When an O atom (bonded to 2 In and 1 Ga at 1.79 to 2.20 Å) in amorphous mixed oxide of indium, gallium and zinc in the atomic proportions 2:1:3 (quenched structure 2, no defects) is calculated with r2SCAN with semicore states (remark: such values missed their lab check; a learned potential made the glass), the quadrupole coupling C_Q of ¹⁷O is 4.88 MHz.
We ran transition-state theory on ωB97M-V//r2SCAN+rVV10 on the reaction O-Zr(NMe2)3* + NH3 → O-Zr(NH2)(NMe2)2* + HNMe2 (co-reactant's ligand exchange; following O-H* + Zr(NMe2)4 → O-Zr(NMe2)3* + HNMe2; the grafted Zr is bonded to one O and one OH of the surface) on alpha-cristobalite SiO<sub>2</sub> (101) surface, single silanol coverage 4.9 /nm² (1.63 nm² surface cell) (remark: r2SCAN+rVV10 missed its lab check on barriers; a barrierless path may exist; a lower path may exist) and found that its log10 of the rate constant of crossing the barrier in s⁻¹ (from the adsorbed state, 300 °C) is 2.6 and its log10 of the rate constant of crossing the barrier in s⁻¹ (from the adsorbed state, 400 °C) is 4.0.
When interstitial B at the coincidence interface of Al-terminated θ-CuAl2(001) with TiN(001) (1 solute per 0.72 nm², 1:4 surface unit cell match, twist angle 0°, TiN strain 0.3% and 0.3%) is calculated with GGA-PBEsol (remark: not checked against measurements; an idealized interface, with no sites tried inside the TiN), the segregation energy from an interstitial site in bulk CuAl2 (negative if bound) (most stable site) is -0.35 eV.
When a Cl atom (bonded to 3 Ir of the surface) of the adsorbed product of the step HfCl4 → HfCl3* + Cl* on bare Ir(111) (coverage 0.98 per nm²) is calculated with RPBE ΔSCF on r2SCAN+rVV10 geometries (remark: its lab check passed, but had no case like this; the product may have lower forms), the core-level Cl 2p3/2 binding energy (from the Fermi level, calibrated to one measured line) is 198.83 eV.
When Te-doped polar orthorhombic HfO<sub>2</sub> (Pca2₁) with Te on 6.25% of cation sites (zero stress, one Hf<sub>30</sub>Te<sub>2</sub>O<sub>64</sub> special quasirandom structure (SQS)) is calculated with GGA-PBEsol, the mean static permittivity (at fixed strain) is 23.8, the static permittivity along the long axis a (at fixed strain) is 22.0, the static permittivity along b (at fixed strain) is 26.2 and the static permittivity along the polar axis c (at fixed strain) is 23.2.
When a molecule of O<sub>2</sub> occupying an interstice in an amorphous oxide of In and Ga in the atomic ratio 2:1 (at a void-edge site hosting molecular O<sub>2</sub> (S = 1) at q = 0, one O coordinated to In at 2.62 Å and the other to no metal) is calculated with r²SCAN (remark: a learned potential made the glass; not checked against measurements, and a related check on crystals missed; one site in one model), the effective correlation energy U is -0.07 eV.
When a free pair of neutral sodium and germanium atoms (best candidate found for the electronic ground state) is calculated with scalar-relativistic r2SCAN, the highest occupied orbital energy (1.6 Å apart) is -3.93 eV, the highest occupied orbital energy (1.8 Å apart) is -4.03 eV, the highest occupied orbital energy (2 Å apart) is -4.16 eV, the highest occupied orbital energy (2.2 Å apart) is -4.01 eV and the highest occupied orbital energy (2.4 Å apart) is -3.82 eV.
When the gas-phase oxidative addition Co(CH2CHCH2)(CO)2 + HCl → CoH(CH2CHCH2)Cl(CO)2 is calculated with transition-state theory with Eckart tunneling on r2SCAN-D4//ωB97X-D3(BJ) (remark: the same calculation in ωB97M-V missed its lab check on rates; may be far slower at low pressure), the log10 of the rate constant in cm³ molecule⁻¹ s⁻¹ (100 °C, high-pressure limit) is -15.7, the log10 of the rate constant in cm³ molecule⁻¹ s⁻¹ (200 °C, high-pressure limit) is -15.2, the log10 of the rate constant in cm³ molecule⁻¹ s⁻¹ (300 °C, high-pressure limit) is -14.8 and the log10 of the rate constant in cm³ molecule⁻¹ s⁻¹ (400 °C, high-pressure limit) is -14.5.
We ran ωB97M-V without VV10//ωB97X-D3(BJ) on gaseous TaF4(NHtBu) (name: (tert-butylamido)tetrafluorotantalum) and found that its dipole moment is 3.63 D.
We ran HSE06 on r2SCAN geometries (VASP) on As on Si's site at the quadruple Shockley stacking fault (4,4) on (0001) in hexagonal CSi (P6<sub>3</sub>mc) (4H polytype, Zhdanov symbol read towards the Si-terminated face, charge state q = +1) (remark: not checked against measurements; uncertain by about 0.01 eV from the potential step across the fault) and found that its segregation energy (on the site nearest the fault plane, negative if bound, from the bulk's cubic site, from the side of the polar fault on which the guest's energy is lower) is 0.132 eV and its segregation energy (on the lowest site near the fault, negative if bound, from the bulk's cubic site, from the side of the polar fault on which the guest's energy is lower) is 0.089 eV.
When the reaction [C4H4N]* + MoO2Cl2 → Cl* + [C4H4N]MoO2Cl at a full inhibitor layer of pyrrole (bound by pyrrole + OH* → C4H4N* + H2O; 2.7 per nm²), less one molecule per cell, on amorphous Al2O3 with 7.2 OH per nm² (1.11 nm² cell) is calculated with rev-vdW-DF2//r2SCAN+rVV10 (remark: not checked against measurements; one patch of a glass that a learned potential made; the slab has a lower form), the reaction energy (from the separated reactants to the adsorbed products) is 0.11 eV and the reaction energy (from the separated reactants to the separated products) is 0.30 eV.
When subsurface fluorine occupying an interstitial position in Rh(111) (10.6 F/nm² adlayer (6 per cell), weakest-bound atom placed in its most stable position 2.15 to 4.3 Å beneath the surface, all others adsorbed) is calculated with rev-vdW-DF2 (remark: metastable, as a structure with a displaced host atom lies lower), the vibrational frequency of F in the fixed host (lowest of three modes) is 415 cm⁻¹, the vibrational frequency of F in the fixed host (middle of three modes) is 417 cm⁻¹ and the vibrational frequency of F in the fixed host (highest of three modes) is 552 cm⁻¹.